At the r2SCAN meta-GGA level, a Zn atom (bonded to 4 O; to 5 O without the defect; 3.64 Å from the defect) at an O vacancy (charge +2; the missing O was bonded to 1 In, 1 Ga and 1 Zn; nearest metals Ga at 1.8 Å, Zn at 2.1 Å, In at 2.4 Å, Zn at 3.3 Å and In at 3.4 Å) in amorphous indium gallium zinc oxide with an atomic ratio of In:Ga:Zn = 5:1:3 (remark: such values missed their lab check; a learned potential made the glass) shows a ⁶⁷Zn quadrupole coupling C_Q (eQV_zz/h) of 25.4 MHz and a η (EFG) of 0.08.
According to r2SCAN with semicore states, a Zn atom (bonded to 4 O at 1.88 to 2.11 Å) in amorphous In-Zn mixed oxide with a molar In-to-Zn ratio of 1:5 (melt-quench model no. 6, without defects) (remark: such values missed their lab check; a learned potential made the glass) has a ⁶⁷Zn quadrupole coupling C_Q (eQV_zz/h) of -25.0 MHz.
At the r2SCAN meta-GGA level, a Zn atom (bonded to 4 O; 3.90 Å from the defect) (the higher in coupling of 2 such) at an O vacancy holding one H (charge -1; as H on metal; the missing O was bonded to 2 In, 1 Ga and 1 Zn; nearest metals In at 1.8 Å, Zn at 1.9 Å, Ga at 2.3 Å, In at 2.6 Å and Zn at 3.0 Å) in amorphous InGaZnO4 (remark: such values missed their lab check; a learned potential made the glass; it may ionize in a larger cell; metals trap two of the electrons, and in HSE06 such forms are almost never as stable as charge +1) shows a ⁶⁷Zn quadrupole coupling C_Q (eQV_zz/h) of 23.0 MHz and a η (EFG) of 0.71.
At the HSE06 on r2SCAN geometries level, a Zn atom (bonded to 4 O; 3.26 Å from the defect) at interstitial H (charge +1; as a hydroxyl; nearest metals Zn at 2.5 Å, In at 2.6 Å, In at 2.7 Å, Zn at 2.9 Å and In at 3.1 Å) in amorphous indium gallium zinc oxide with an atomic ratio of In:Ga:Zn = 2:1:2 (remark: such values missed their lab check; a learned potential made the glass) shows a ⁶⁷Zn quadrupole coupling C_Q (eQV_zz/h) of -26.7 MHz.
At the r2SCAN with semicore states level, a Zn atom (bonded to 4 O at 1.89 to 2.02 Å) in amorphous Ga-Zn mixed oxide with a molar Ga-to-Zn ratio of 5:1 (melt-quench model no. 5, without defects) (remark: such values missed their lab check; a learned potential made the glass) shows a ⁶⁷Zn quadrupole coupling C_Q (eQV_zz/h) of 18.0 MHz.
At the LAK on r2SCAN geometries level, a Zn atom (bonded to 4 O at 1.90 to 2.16 Å) in amorphous Ga-Zn mixed oxide with a molar Ga-to-Zn ratio of 1:1 (melt-quench model no. 5, without defects) (remark: such values missed their lab check; a learned potential made the glass) shows a ⁶⁷Zn quadrupole coupling C_Q (eQV_zz/h) of 30.9 MHz.
At the LAK on r2SCAN geometries level, a Zn atom (bonded to 4 O; 2.46 Å from the defect) at an O vacancy holding two H (charge +2; as one H on metal and a hydroxyl; the missing O was bonded to 2 In and 1 Zn; nearest metals Zn at 1.9 Å, In at 2.0 Å, In at 2.0 Å, In at 3.2 Å and Zn at 3.9 Å) in amorphous In-Zn mixed oxide with a molar In-to-Zn ratio of 1:2 (remark: such values missed their lab check; a learned potential made the glass) shows a ⁶⁷Zn quadrupole coupling C_Q (eQV_zz/h) of -22.7 MHz.
According to LAK on r2SCAN geometries, a Zn atom (bonded to 4 O; 3.39 Å from the defect) at an O vacancy with one H 2.7 Å away (charge -1; as H on metal; the missing O was bonded to 1 In, 1 Ga and 1 Zn; the metals nearest to the vacant site are Zn at 1.8 Å, In at 1.8 Å, In at 2.8 Å, In at 2.9 Å and Ga at 3.1 Å) in amorphous In-Ga-Zn oxide (In:Ga:Zn = 4:2:3) (remark: such values missed their lab check; a learned potential made the glass; metals trap two of the electrons, and in HSE06 such forms are almost never as stable as charge +1) has a ⁶⁷Zn quadrupole coupling C_Q (eQV_zz/h) of 18.4 MHz.
According to HSE06 on r2SCAN geometries, a Zn atom (bonded to 5 O; 3.89 Å from the defect) at interstitial H (charge -1; as H on metal; nearest metals In at 1.9 Å, In at 2.2 Å, In at 2.7 Å, In at 2.8 Å and Ga at 2.9 Å) in amorphous In-Ga-Zn oxide (In:Ga:Zn = 3:2:1) (remark: such values missed their lab check; a learned potential made the glass; usually not the lowest form at this charge) has a ⁶⁷Zn quadrupole coupling C_Q (eQV_zz/h) of -23.4 MHz.
According to r2SCAN meta-GGA, a Zn atom (bonded to 4 O; 3.72 Å from the defect) at interstitial H (charge -1; as a hydroxyl; nearest metals Zn at 2.3 Å, Zn at 2.7 Å, Zn at 2.7 Å, Ga at 2.8 Å and In at 2.8 Å) in amorphous indium gallium zinc oxide with an atomic ratio of In:Ga:Zn = 1:1:4 (remark: such values missed their lab check; a learned potential made the glass; metals trap two of the electrons, and in HSE06 such forms are almost never as stable as charge +1; includes a lasting rearrangement of the glass) has a ⁶⁷Zn quadrupole coupling C_Q (eQV_zz/h) of -23.6 MHz and a η (EFG) of 0.52.
According to r2SCAN with semicore states, a Zn atom (bonded to 4 O at 1.89 to 2.14 Å) in amorphous indium gallium zinc oxide with an atomic ratio of In:Ga:Zn = 5:1:6 (melt-quench model no. 6, without defects) (remark: such values missed their lab check; a learned potential made the glass) has a ⁶⁷Zn quadrupole coupling C_Q (eQV_zz/h) of -27.2 MHz.
At the r2SCAN meta-GGA level, a Zn atom (bonded to 4 O; 2.66 Å from the defect) at an O vacancy holding one H (charge +1; as H on metal; the missing O was bonded to 3 In; nearest metals In at 1.9 Å, In at 2.3 Å, In at 2.6 Å, Zn at 3.3 Å and Zn at 3.3 Å) in amorphous In-Zn oxide (In:Zn = 1:1) (remark: such values missed their lab check; a learned potential made the glass; includes a lasting rearrangement of the glass) shows a ⁶⁷Zn quadrupole coupling C_Q (eQV_zz/h) of 21.8 MHz and a η (EFG) of 0.69.
At the r2SCAN meta-GGA level, a Zn atom (bonded to 5 O; 3.56 Å from the defect) at interstitial H (charge -1; as H on metal; nearest metals Zn at 1.7 Å, Zn at 1.7 Å, Zn at 2.2 Å, Zn at 2.8 Å and Zn at 3.4 Å) in amorphous Ga-Zn mixed oxide with a molar Ga-to-Zn ratio of 1:5 (remark: such values missed their lab check; a learned potential made the glass; usually not the lowest form at this charge) shows a ⁶⁷Zn quadrupole coupling C_Q (eQV_zz/h) of -26.2 MHz and a η (EFG) of 0.84.
According to LAK on r2SCAN geometries, a Zn atom (bonded to 3 O; 3.97 Å from the defect) at an O vacancy holding one H (charge +1; as H on metal; the missing O was bonded to 2 In and 2 Zn; nearest metals Zn at 1.9 Å, Zn at 1.9 Å, In at 2.1 Å, In at 2.5 Å and Zn at 3.7 Å) in amorphous indium gallium zinc oxide with an atomic ratio of In:Ga:Zn = 3:1:1 (remark: such values missed their lab check; a learned potential made the glass) has a ⁶⁷Zn quadrupole coupling C_Q (eQV_zz/h) of 52.8 MHz.
According to r2SCAN meta-GGA, a Zn atom (bonded to 4 O; 3.69 Å from the defect) at an O vacancy (charge +2; the missing O was bonded to 1 In and 3 Zn; nearest metals Zn at 2.2 Å, Zn at 2.2 Å, In at 2.6 Å, Zn at 2.6 Å and Zn at 3.5 Å) in amorphous In-Zn mixed oxide with a molar In-to-Zn ratio of 1:3 (remark: such values missed their lab check; a learned potential made the glass) has a ⁶⁷Zn quadrupole coupling C_Q (eQV_zz/h) of -17.7 MHz and a η (EFG) of 0.16.
According to HSE06 on r2SCAN geometries, a Zn atom (bonded to 4 O; 3.97 Å from the defect) at an O vacancy holding two H (charge 0; as two H on metals; the missing O was bonded to 3 In and 1 Zn; nearest metals In at 2.0 Å, In at 2.1 Å, Zn at 2.5 Å, In at 2.6 Å and Zn at 3.2 Å) in amorphous indium gallium zinc oxide with an atomic ratio of In:Ga:Zn = 2:1:3 (remark: such values missed their lab check; a learned potential made the glass) has a ⁶⁷Zn quadrupole coupling C_Q (eQV_zz/h) of -26.8 MHz.